Computed values

Task: estimate the r2SCAN+rVV10 result for C9H11NO6S (P-1, No. 2).
Answer: C24 -3.5 GPa, C25 3.8 GPa, C26 -2.9 GPa, C34 7.6 GPa, C35 7.4 GPa and C36 -1.4 GPa

Task: estimate the r2SCAN+U+rVV10 result for NaMn2InBr6 (C2/c, No. 15).
Answer: bromine 4p band centre (filled states only, valence band top at zero) -2.68 eV

Q: What does r2SCAN+rVV10 give for CsNa2I3 (Immm, No. 71)?
A: The average volume of cesium atoms by Bader partitioning is 41.1 Å³, the average volume of sodium atoms by Bader partitioning is 10.7 Å³ and the average volume of iodine atoms by Bader partitioning is 59.6 Å³.

Q: What does r2SCAN give for Mn4CuAl5 (P4/mmm, No. 123)?
A: The cell volume per atom is 13.7 A^3/atom.

Q: What does r2SCAN give for SrPd4BiAs2 (P4/mmm, No. 123)?
A: The spectral reflectance R(λ) at 450 nm is 42 %, the spectral reflectance R(λ) at 550 nm is 40 %, the spectral reflectance R(λ) at 633 nm is 47 % and the spectral reflectance R(λ) at 650 nm is 48 %.

Q: What does r2SCAN+rVV10 shifted to the HSE06 gap give for Ca6ZrSe8 (Fm-3m, No. 225)?
A: The RI (long-wavelength limit) is 2.36, the high-frequency dielectric constant is 5.55, the 589 nm refractive index is 2.54, the E_onset (direct absorption, α = 1/μm) is 2.58 eV, the calculated absorption edge offset above Eg is 0.08 eV and the E_onset (direct absorption, α = 10/μm) is 3.11 eV.

Q: What does r2SCAN give for NaY(PO4)F (C2/m)?
A: The energy separation between the two highest valence bands is 0.00 eV.

Task: estimate the r2SCAN result for Sc2IrPd (P4/mmm, No. 123).
Answer: unscreened intraband plasma energy 5.35 eV, smallest principal Drude plasma energy ħω_p 4.50 eV, energy of the lowest-lying plasmon 11.36 eV, plasmonic figure of merit −ε′/ε″ at 633 nm 0.23, fraction of incident sunlight absorbed by an opaque specimen 41 % and T_vis of a 10 nm film 39 %

Q: What does r2SCAN give for CaFe2Al9 (P6/mmm, No. 191)?
A: The average interband contribution to Im(ε) in the 800–2500 nm range is 26.

Q: What does HSE06 give for Pb2BrCl3 (P3m1, No. 156)?
A: The calculated band-gap energy is 3.62 eV.

Task: estimate the HSE06 result for Na4Sc3RuO8 (R-3m, No. 166).
Answer: calculated band-gap energy 2.12 eV

Task: estimate the r2SCAN result for Sc3HfRh2 (Pmc21, No. 26).
Answer: ρλ figure of merit along the worst transport axis 52.4 ×10⁻¹⁶ Ω m²

Q: What does r2SCAN give for Sc2Rh2In (Immm, No. 71)?
A: The number of electrons in occupied 3d states per Sc atom is 1.7, the occupied Sc 3d band center relative to the Fermi level is -2.19 eV, the number of electrons in occupied 4d states per Rh atom is 8.4, the occupied Rh 4d band center relative to the Fermi level is -2.55 eV, the number of electrons in occupied 5s states per In atom is 1.2 and the occupied In 5s band center relative to the Fermi level is -6.36 eV.

Q: What does r2SCAN give for SrGe(PO4)2 (C2/m)?
A: The formation enthalpy is -2.55 eV atom⁻¹.

Q: What does r2SCAN give for Pd6Au5Te (Immm, No. 71)?
A: The spectral reflectance R(λ) at 450 nm is 51 %, the spectral reflectance R(λ) at 550 nm is 57 %, the spectral reflectance R(λ) at 633 nm is 60 % and the spectral reflectance R(λ) at 650 nm is 61 %.

Q: What does r2SCAN give for V4Si2N (Pbam)?
A: The number of electrons in occupied 3d states per V atom is 3.9, the occupied V 3d band center relative to the Fermi level is -2.18 eV, the number of electrons in occupied 3p states per Si atom is 2.9, the occupied Si 3p band center relative to the Fermi level is -3.85 eV, the number of electrons in occupied 2p states per N atom is 4.1 and the occupied N 2p band center relative to the Fermi level is -6.29 eV.

Task: estimate the r2SCAN result for TaVCo2 (P4/mmm, No. 123).
Answer: modulus of the V atomic spin moment with SO coupling 0.68 μB, modulus of the Co atomic spin moment with SO coupling 1.59 μB and total ms (with SOC) 3.86 μB per formula unit

Task: estimate the r2SCAN+U result for Bi2MnSbO8 (Cmmm, No. 65).
Answer: electric field gradient (EFG) Vzz at bismuth nuclei 10.9 ×10²¹ V/m², EFG asymmetry (Bi) 0.14, absolute value of eQV_zz/h at the bismuth nucleus 112 MHz, max. NQR freq. (Bi) 18.6 MHz, electric field gradient (EFG) Vzz at manganese nuclei -0.55 ×10²¹ V/m² and EFG asymmetry (Mn) 0.93

Task: estimate the r2SCAN result for SrCa2ZnF8 (P2/m, No. 10) (remark: elastically unstable).
Answer: C11 110 GPa, C12 69.0 GPa, C13 54.3 GPa, C22 132 GPa, C23 50.1 GPa and C33 167 GPa

Q: What does r2SCAN+U+rVV10 give for rubidium tetrachlorochromate(II) (Rb2CrCl4) (Cmce, No. 64)?
A: The effective density of states for holes at T = 300 K is 2.9e+20 cm^-3, the energy separation to the next valence band of the same spin is 0.20 eV and the separation of the valence-band edges of the two spin channels is 2.64 eV.

Task: estimate the r2SCAN result for YNi2Sb2 (P4/nmm, No. 129).
Answer: avg. Bader charge (Y) 1.73 e, avg. Bader charge (Ni) -0.49 e and avg. Bader charge (Sb) -0.38 e

Q: What does r2SCAN+U+rVV10 give for chalconatronite (Na2Cu(CO3)2·3H2O)?
A: The Curie–Weiss θ is 2.5 K.

Task: estimate the r2SCAN+rVV10 shifted to the HSE06 gap result for NaPmMgBr6 (P-31c) (remark: 4f levels left out).
Answer: E_onset (direct absorption, α = 1/μm) 5.26 eV, calculated absorption edge offset above Eg 0.16 eV, E_onset (direct absorption, α = 10/μm) 5.46 eV, coefficient of direct absorption for 589 nm light 0.00 per μm and photovoltaic efficiency limit of a 0.5 μm film from direct optical transitions 0.0 %

Q: What does r2SCAN+rVV10 give for C11H13N3O3 (P21, No. 4)?
A: The number of electrons in occupied 2p states per C atom is 2.8, the carbon 2p band centre (filled states only, valence band top at zero) is -4.86 eV, the number of electrons in occupied 1s states per H atom is 0.6, the hydrogen 1s band centre (filled states only, valence band top at zero) is -6.02 eV, the number of electrons in occupied 2p states per O atom is 4.9 and the oxygen 2p band centre (filled states only, valence band top at zero) is -3.96 eV.